DFT results

Crystal, Symmetry, Case, experiment, Method, Remark, Result
hexagonal close-packed nickel, -, "ε_[1-100] = +0.8%, uniaxial", -, MEAM (force field), -, "energy relative to the unstrained cell 0.573 meV/atom; uniaxial stress, positive in tension 2.088 GPa"
In1 N12 Sc2 Y9, C2/m, "ε_[001] = +1%, uniaxial", -, PBE, -, calculated smallest direct gap 1.040 eV
Ca1 S2 Se1 Zn2, Imm2, -, -, PBEsol, without LO-TO splitting, top optical phonon 320 cm⁻¹
Hf4CN2, I-4m2, -, -, PBE, -, lattice constant a 4.568 Å; lattice constant c 9.209 Å; density 13.03 g/cm³; mean distance to the nearest neighbour 2.247 Å; shortest distance from C to its first shell of neighbours 2.286 Å; longest distance from C to its first shell of neighbours 2.298 Å
Ga3P2Sb, P3m1, -, -, PBEsol, -, energy of formation -0.2 eV per atom
potassium fluoride, Fm-3m, "ε_[001] = +2%, uniaxial", "unstrained KF (rocksalt, Fm-3m): band gap 10.7 eV", GW (G0W0@LDA), -, calculated band gap 10.1 eV
Co1 Cu1, P4/nmm, -, -, optB88-vdW, doubtful: it includes the strain energy of another functional's geometry, energy of formation 0.1 eV per atom
O6 Sr2 Ti1 Zr1, I4/m, -3% isotropic strain within the (110) plane, -, PBEsol, doubtful: the result may have an error that comes from the set-up or the analysis, mean electron mass 0.76 electron masses